Au5K [P6/mmm, hexagonal] / r²SCAN / density: 13.25 g/cm³ / energy above competing phases: -43 meV/atom / cohesive energy: 3.24 eV/atom / states at Fermi level: 0.22 per eV per atom
Mg2PRh [Fm-3m, cubic] / r²SCAN / volume: 15.4 Å³ per atom